With LAK ΔSCF on r²SCAN geometries, we obtain for an In atom (neighbours O at 2.05, 2.11, 2.13, 2.14 and 2.28 Å; nearest metal Zn at 3.13 Å) in amorphous In-Ga-Zn oxide (In:Ga:Zn = 5:1:3) (defect-free, quenched sample 3) (remark: not checked against measurements; a learned potential made the glass) a XPS chemical shift ΔE_b of the In 3d level relative to its mean in the defect-free film of -0.15 eV. With r²SCAN ΔSCF, we obtain for an In atom (neighbours O at 2.12, 2.14, 2.17, 2.27, 2.33 and 2.41 Å; nearest metal Zn at 3.02 Å) in amorphous mixed oxide of indium, gallium and zinc in the atomic proportions 5:1:6 (defect-free, quenched sample 4) (remark: not checked against measurements; a learned potential made the glass) a XPS chemical shift ΔE_b of the In 3d level relative to its mean in the defect-free film of 0.04 eV. With LAK ΔSCF on r²SCAN geometries, we obtain for an In atom (with a share of the trapped electrons; neighbours O at 2.10, 2.15 and 2.23 Å; nearest metal Zn at 2.78 Å; 1.76 Å from the defect) at an O vacancy (charge 0; the missing O was bonded to 1 In and 2 Zn; nearest metals In at 1.8 Å, Zn at 1.8 Å, Zn at 2.2 Å, Zn at 2.8 Å and In at 3.4 Å) in amorphous mixed oxide of indium, gallium and zinc in the atomic proportions 1:1:2 (remark: not checked against measurements; a learned potential made the glass) a XPS chemical shift ΔE_b of the In 3d level relative to its mean in the defect-free film of -0.46 eV. With r²SCAN ΔSCF, we obtain for an In atom (with a share of the trapped electrons; neighbours O at 2.07, 2.19, 2.33 and 2.43 Å; nearest metal In at 2.92 Å; 2.65 Å from the defect) at interstitial H (charge -1; as a hydroxyl; nearest metals Zn at 2.4 Å, Ga at 2.6 Å, In at 2.6 Å, In at 2.9 Å and Zn at 3.2 Å) in InGaZnO4 in the amorphous state (remark: not checked against measurements; a learned potential made the glass; it may ionize in a larger cell; metals trap two of the electrons, and in HSE06 such forms are almost never as stable as charge +1; includes a lasting rearrangement of the glass; without the cell's charged background, about 0.2 eV higher per unit of positive charge) a XPS chemical shift ΔE_b of the In 3d level relative to its mean in the defect-free film of -0.59 eV. Calculations on Si on In's site next to a vacancy of In in bixbyite In2O3 (Ia-3) (charge -2, on the In site with 6 O at 2.18 Å and the In site with 6 O at 2.13 to 2.23 Å, atom: In with 6 O at 2.07 to 2.41 Å, 3.3 Å from the defect) with HSE06 ΔSCF on r²SCAN geometries (remark: such values missed their lab check, which had only other elements) yield an In 3d core-level shift relative to the same site in the perfect crystal of -0.73 eV and an In 3d BE shift referenced to the mean over In sites in the pristine host of -0.72 eV. With LAK ΔSCF on r²SCAN geometries, we obtain for an In atom (neighbours O at 2.11, 2.13, 2.27, 2.30 and 2.34 Å; H at 1.85 Å; nearest metal Zn at 3.05 Å; 1.85 Å from the defect) at an O vacancy holding one H (charge -1; as H on metal; the missing O was bonded to 4 In; nearest metals In at 1.9 Å, In at 2.0 Å, In at 2.3 Å, In at 2.3 Å and Ga at 3.5 Å) in amorphous mixed oxide of indium, gallium and zinc in the atomic proportions 3:1:2 (remark: not checked against measurements; a learned potential made the glass; metals trap two of the electrons, and in HSE06 such forms are almost never as stable as charge +1; without the cell's charged background, about 0.2 eV higher per unit of positive charge) a XPS chemical shift ΔE_b of the In 3d level relative to its mean in the defect-free film of 0.13 eV. With HSE06 ΔSCF on r²SCAN geometries, we obtain for an In atom (neighbours O at 2.11, 2.14, 2.17, 2.17 and 2.30 Å; nearest metal Zn at 3.00 Å; 2.15 Å from the defect) at an O vacancy (charge +2; the missing O was bonded to 4 In; nearest metals In at 2.1 Å, In at 2.2 Å, In at 2.4 Å, In at 2.8 Å and In at 3.6 Å) in amorphous indium zinc oxide with an atomic In:Zn ratio of 5:1 (remark: not checked against measurements; a learned potential made the glass; without the cell's charged background, about 0.2 eV higher per unit of positive charge) a XPS chemical shift ΔE_b of the In 3d level relative to its mean in the defect-free film of 0.58 eV. With LAK ΔSCF on r²SCAN geometries, we obtain for an In atom (neighbours O at 2.12, 2.18, 2.21 and 2.31 Å; H at 1.74 Å; nearest metal Ga at 3.02 Å; 1.74 Å from the defect) at an O vacancy holding one H (charge -1; as H on metal; the missing O was bonded to 2 In and 1 Ga; nearest metals Ga at 1.5 Å, In at 1.7 Å, In at 2.3 Å, Ga at 3.8 Å and In at 3.9 Å) in amorphous mixed oxide of indium, gallium and zinc in the atomic proportions 2:1:1 (remark: not checked against measurements; a learned potential made the glass; metals trap two of the electrons, and in HSE06 such forms are almost never as stable as charge +1; without the cell's charged background, about 0.2 eV higher per unit of positive charge) a XPS chemical shift ΔE_b of the In 3d level relative to its mean in the defect-free film of 0.08 eV. Calculations on an In atom (neighbours O at 2.06, 2.17, 2.20 and 2.44 Å; H at 1.75 Å; nearest metal Zn at 3.07 Å; 1.75 Å from the defect) at an O vacancy holding two H (charge 0; as two H on metals; the missing O was bonded to 1 In and 3 Zn; nearest metals Zn at 1.9 Å, Zn at 2.1 Å, In at 2.1 Å, Zn at 2.8 Å and Zn at 3.3 Å) in amorphous mixed oxide of indium, gallium and zinc in the atomic proportions 3:1:1 with r²SCAN ΔSCF (remark: not checked against measurements; a learned potential made the glass) yield a XPS chemical shift ΔE_b of the In 3d level relative to its mean in the defect-free film of 0.25 eV. Calculations on the nearest metal to an H on metal at an O vacancy holding one H (charge -1; with two electrons trapped on metals) in amorphous mixed oxide of indium, gallium and zinc in the atomic proportions 2:1:2 with r²SCAN ΔSCF (remark: not checked against measurements; a learned potential made the glass; without the cell's charged background, about 0.2 eV higher per unit of positive charge; most sites may ionize in a larger cell; some sites aren't minima in HSE06; some sites include a lasting rearrangement of the glass; most sites are probably less stable than at charge +1) yield a mean In 3d core-level binding-energy shift over 5 In sites (relative to the In mean in the defect-free film) of -0.09 eV, a lowest In 3d chemical shift from the mean indium binding energy in the defect-free film (5 sites where the atom is indium) of -0.26 eV and a shift in In 3d core-electron binding energy (ΔCEBE) from the In average of the film without defects, maximum of 5 indium sites of 0.19 eV. With r²SCAN ΔSCF, we obtain for an In atom (with a share of the trapped electrons; neighbours O at 2.07, 2.21, 2.21, 2.38 and 2.42 Å; nearest metal Ga at 2.86 Å; 1.81 Å from the defect) at an O vacancy holding one H (charge -1; as H on metal; the missing O was bonded to 4 In; nearest metals Ga at 1.7 Å, In at 1.7 Å, In at 1.8 Å, In at 3.2 Å and Zn at 3.6 Å) in amorphous mixed oxide of indium, gallium and zinc in the atomic proportions 4:1:1 (remark: not checked against measurements; a learned potential made the glass; it may ionize in a larger cell; metals trap two of the electrons, and in HSE06 such forms are almost never as stable as charge +1; without the cell's charged background, about 0.2 eV higher per unit of positive charge) a XPS chemical shift ΔE_b of the In 3d level relative to its mean in the defect-free film of -0.12 eV. With r²SCAN ΔSCF, we obtain for a metal with a share of the trapped electrons at interstitial H (charge -1; with two electrons trapped on metals) in amorphous indium zinc oxide with an atomic In:Zn ratio of 1:2 (remark: not checked against measurements; a learned potential made the glass; without the cell's charged background, about 0.2 eV higher per unit of positive charge; most sites may ionize in a larger cell; some sites include a lasting rearrangement of the glass; most sites are probably less stable than at charge +1) a mean In 3d core-level binding-energy shift over 9 In sites (relative to the In mean in the defect-free film) of -0.20 eV, a lowest In 3d chemical shift from the mean indium binding energy in the defect-free film (9 sites where the atom is indium) of -0.53 eV and a shift in In 3d core-electron binding energy (ΔCEBE) from the In average of the film without defects, maximum of 9 indium sites of 0.26 eV. Calculations on an In atom (neighbours O at 2.07, 2.08, 2.12, 2.18 and 2.30 Å; nearest metal Zn at 3.04 Å) in amorphous indium zinc oxide with an atomic In:Zn ratio of 1:1 (defect-free, quenched sample 4) with HSE06 ΔSCF on r²SCAN geometries (remark: not checked against measurements; a learned potential made the glass) yield a XPS chemical shift ΔE_b of the In 3d level relative to its mean in the defect-free film of 0.02 eV. Calculations on an In atom (neighbours O at 2.06, 2.14, 2.22 and 2.28 Å; H at 1.77 Å; nearest metal Zn at 3.04 Å; 1.77 Å from the defect) at an O vacancy holding two H (charge 0; as two H on metals; the missing O was bonded to 3 In and 1 Zn; nearest metals In at 2.1 Å, Zn at 2.1 Å, In at 2.2 Å, In at 2.6 Å and Zn at 2.9 Å) in amorphous In-Zn oxide (In:Zn = 1:3) with r²SCAN ΔSCF (remark: not checked against measurements; a learned potential made the glass) yield a XPS chemical shift ΔE_b of the In 3d level relative to its mean in the defect-free film of 0.13 eV. With HSE06 ΔSCF, we obtain for an In atom (bonded to 5 O at 1.98 to 2.24 Å; 2.9 Å from the defect's centre; 0.2 Å into the amorphous SiO2 from the interface) at an O vacancy with added H (charge +1; 0.4 Å into the amorphous SiO2 from the interface) in a stack of a-SiO2 on a-InGaZnO4 (remark: atoms' shifts narrowly missed their lab check; one small model of the interface; includes this model's interface dipole) an In 3d BE shift (reference: mean peak position inside the amorphous InGaZnO4, defect absent) of 0.92 eV. With HSE06 ΔSCF on r²SCAN geometries, we obtain for an In atom (with a share of the trapped electrons; neighbours O at 2.13, 2.14, 2.35 and 2.55 Å; nearest metal In at 2.91 Å; 5.1 Å from the defect) at an O vacancy holding one H (charge -1; as H on metal; the missing O was bonded to 4 In; nearest metals In at 2.2 Å, In at 2.2 Å, In at 2.2 Å, In at 2.3 Å and In at 3.6 Å) in amorphous mixed oxide of indium, gallium and zinc in the atomic proportions 10:1:1 (remark: not checked against measurements; a learned potential made the glass; it may ionize in a larger cell; metals trap two of the electrons, and in HSE06 such forms are almost never as stable as charge +1; without the cell's charged background, about 0.2 eV higher per unit of positive charge) a XPS chemical shift ΔE_b of the In 3d level relative to its mean in the defect-free film of -0.55 eV. Calculations on an In atom (neighbours O at 2.15, 2.15, 2.17, 2.18 and 2.18 Å; nearest metal Zn at 2.90 Å) in amorphous mixed oxide of indium, gallium and zinc in the atomic proportions 1:2:1 (defect-free, quenched sample 4) with HSE06 ΔSCF on r²SCAN geometries (remark: not checked against measurements; a learned potential made the glass) yield a XPS chemical shift ΔE_b of the In 3d level relative to its mean in the defect-free film of 0.62 eV. Calculations on a metal with a share of the trapped electrons at an O vacancy holding one H (charge -1; with two electrons trapped on metals) in amorphous indium gallium oxide with an atomic In:Ga ratio of 3:1 with r²SCAN ΔSCF (remark: not checked against measurements; a learned potential made the glass; without the cell's charged background, about 0.2 eV higher per unit of positive charge; most sites may ionize in a larger cell; some sites include a lasting rearrangement of the glass; most sites are probably less stable than at charge +1) yield a mean In 3d core-level binding-energy shift over 11 In sites (relative to the In mean in the defect-free film) of -0.44 eV, a lowest In 3d chemical shift from the mean indium binding energy in the defect-free film (11 sites where the atom is indium) of -0.79 eV and a shift in In 3d core-electron binding energy (ΔCEBE) from the In average of the film without defects, maximum of 11 indium sites of 0.25 eV. With PBEsol ΔSCF on HSE06 geometries, we obtain for an In atom (bonded to 5 O at 2.06 to 2.38 Å; 3.8 Å from the defect's centre; 5.0 Å into the amorphous In3GaZn2O8 from the interface) at an O vacancy with added 2 H (charge +4; 2.0 Å into the amorphous In3GaZn2O8 from the interface) in a stack of a-Al2O3 on a-In3GaZn2O8 (remark: atoms' shifts narrowly missed their lab check; one small model of the interface; includes a wider rearrangement of the stack; the passivant doesn't stay bonded at the defect; a final state kept from drawing electrons into an empty level) an In 3d BE shift (reference: mean peak position inside the amorphous In3GaZn2O8, defect absent) of 1.13 eV, an initial-state In 3d CLS vs. the mean line of the defect-free a-In3GaZn2O8 interior of 1.18 eV and a core-hole relaxation contribution to the In 3d chemical shift vs. the defect-free a-In3GaZn2O8 interior average of -0.05 eV. With r²SCAN ΔSCF, we obtain for an In atom (neighbours O at 2.09, 2.14, 2.14, 2.18 and 2.24 Å; nearest metal In at 3.05 Å; 2.13 Å from the defect) at an O vacancy (charge +2; the missing O was bonded to 2 In and 1 Ga; nearest metals In at 2.1 Å, Ga at 2.5 Å, In at 2.6 Å, In at 3.2 Å and In at 3.3 Å) in amorphous In-Ga oxide (In:Ga = 1:1) (remark: not checked against measurements; a learned potential made the glass; includes a lasting rearrangement of the glass; without the cell's charged background, about 0.2 eV higher per unit of positive charge) a XPS chemical shift ΔE_b of the In 3d level relative to its mean in the defect-free film of 0.47 eV. Calculations on an In atom (with a share of the trapped electrons; neighbours O at 2.22, 2.24, 2.26, 2.27, 2.30 and 2.58 Å; nearest metal In at 2.89 Å; 4.71 Å from the defect) at interstitial H (charge -1; as a hydroxyl; nearest metals Zn at 2.3 Å, In at 2.5 Å, Ga at 2.6 Å, In at 2.8 Å and In at 3.4 Å) in amorphous In-Ga-Zn oxide (In:Ga:Zn = 3:2:1) with HSE06 ΔSCF on r²SCAN geometries (remark: not checked against measurements; a learned potential made the glass; it may ionize in a larger cell; metals trap two of the electrons, and in HSE06 such forms are almost never as stable as charge +1; without the cell's charged background, about 0.2 eV higher per unit of positive charge) yield a XPS chemical shift ΔE_b of the In 3d level relative to its mean in the defect-free film of -0.28 eV. Calculations on an In atom (neighbours O at 2.19, 2.21, 2.23, 2.28 and 2.30 Å; H at 1.87 Å; nearest metal Ga at 3.14 Å; 1.87 Å from the defect) at interstitial H (charge -1; as H on metal; nearest metals In at 1.9 Å, In at 1.9 Å, Ga at 2.7 Å, Ga at 2.8 Å and Ga at 3.3 Å) in amorphous indium gallium oxide with an atomic In:Ga ratio of 1:2 with r²SCAN ΔSCF (remark: not checked against measurements; a learned potential made the glass; usually not the lowest form at this charge; without the cell's charged background, about 0.2 eV higher per unit of positive charge) yield a XPS chemical shift ΔE_b of the In 3d level relative to its mean in the defect-free film of 0.29 eV. With HSE06 ΔSCF on r²SCAN geometries, we obtain for the metal atom (of those within 4 Å) whose 1s level changes most at an O vacancy (charge +2) in amorphous mixed oxide of indium, gallium and zinc in the atomic proportions 1:1:4 (remark: not checked against measurements; a learned potential made the glass; without the cell's charged background, about 0.2 eV higher per unit of positive charge; some sites include a lasting rearrangement of the glass) a mean In 3d core-level binding-energy shift over 4 In sites (relative to the In mean in the defect-free film) of 0.40 eV, a lowest In 3d chemical shift from the mean indium binding energy in the defect-free film (4 sites where the atom is indium) of 0.27 eV, a shift in In 3d core-electron binding energy (ΔCEBE) from the In average of the film without defects, maximum of 4 indium sites of 0.55 eV, a mean Zn 2p core-level binding-energy shift over 11 Zn sites (relative to the Zn mean in the defect-free film) of 0.75 eV, a lowest Zn 2p chemical shift from the mean zinc binding energy in the defect-free film (11 sites where the atom is zinc) of -0.16 eV and a shift in Zn 2p core-electron binding energy (ΔCEBE) from the Zn average of the film without defects, maximum of 11 zinc sites of 1.20 eV. Calculations on an In atom (neighbours O at 2.10, 2.12, 2.14, 2.15 and 2.20 Å; nearest metal Zn at 3.04 Å) in amorphous mixed oxide of indium, gallium and zinc in the atomic proportions 2:1:3 (defect-free, quenched sample 2) with r²SCAN ΔSCF (remark: not checked against measurements; a learned potential made the glass) yield a XPS chemical shift ΔE_b of the In 3d level relative to its mean in the defect-free film of 0.31 eV.